Ruddlesden-Popper Sr4Ti3O10 with Sr-site Pb substitution (x = 1/2 per formula unit), σ = 0, P1, ideal-RP-cell axes, a ≤ b by r2SCAN+rVV10 (remark: not checked against measurements; the cell is polar, so this may be a frozen ferroelectric's response; includes local shifts around the defects) => ionic polarization P_ion (nominal charges) 5.9 μC/cm2
anatase TiO2 with 1 In for Ti and 1 interstitial Li in 16 formula units, lowest arrangement found, stress-free, space group Pmm2, the ideal anatase cell's axes a ≤ b by DFT-LDA (remark: not checked against measurements; functionals give different space groups; the cell is polar, so this may be a frozen ferroelectric's response; includes local shifts around the defects) => ionic polarization P_ion (nominal charges) 1.0 μC/cm2
periodic (101) heterostructure of rutile-structured TiO2 and ZrO2, 1 then 3 cation planes per repeat, zero-stress cell, Pc (No. 7), axes as in ideal rutile by r2SCAN+rVV10 (remark: not checked against measurements; the cell is polar, so this may be a frozen ferroelectric's response; undoped rutile TiO2 comes out much too soft) => ionic polarization P_ion (nominal charges) 8.6 μC/cm2
rutile TiO2 with 1 Ti replaced by Gd and 1 by Ta in a supercell of 16 formula units, lowest in energy of the arrangements tried, relaxed to σij = 0, Cm space group, indexed on the ideal rutile cell with a ≤ b by DFT-LDA (remark: not checked against measurements; the rutile cell can't hold a distortion that may lower it; functionals disagree on how polar it is; the cell is polar, so this may be a frozen ferroelectric's response; undoped rutile TiO2 comes out much too soft; includes local shifts around the defects) => ionic polarization P_ion (nominal charges) 6.6 μC/cm2
perovskite BaTiO3 with 2 Ba replaced by La and 2 Ti by Sc in a supercell of 8 formula units, unstressed Cm phase, single quasi-random configuration, pseudocubic frame with a ≤ b ≤ c by DFT-LDA (remark: not checked against measurements; the cell is polar, so this may be a frozen ferroelectric's response; includes local shifts around the defects) => ionic polarization P_ion (nominal charges) 19.4 μC/cm2
Sc-doped rutile TiO2 with 2 Sc replacing Ti and 1 O vacancy per 8 formula units, lowest arrangement found, (110) film clamped to the lattice of IrO2, space group Imm2, the ideal rutile cell's axes a ≤ b by r2SCAN+rVV10 (remark: not checked against measurements; for one orientation of the dopants; the film keeps a shear from its dopants' order; undoped rutile TiO2 comes out much too soft; includes local shifts around the defects) => ionic polarization P_ion (nominal charges) 11.6 μC/cm2
rutile TiO2 with 2 Ga for Ti and 1 O vacancy in 8 formula units, lowest arrangement found, (101) film clamped to the lattice of RuO2, space group P1, the ideal rutile cell's axes by r2SCAN+rVV10 (remark: not checked against measurements; for one orientation of the dopants; the film keeps a shear from its dopants' order; undoped rutile TiO2 comes out much too soft; includes local shifts around the defects) => ionic polarization P_ion (nominal charges) 10.8 μC/cm2
perovskite CaTiO3 with 1 K at Ca sites and 1 Ta at Ti sites among 8 formula units, one quasirandom arrangement, vanishing stress tensor, sp. gr. P1, pseudocubic directions labeled so that a ≤ b ≤ c by GGA-PBEsol (remark: not checked against measurements; the perovskite cell's tilts and polarity may come from its cation order; the cell is polar, so this may be a frozen ferroelectric's response; includes local shifts around the defects) => ionic polarization P_ion (nominal charges) 13.1 μC/cm2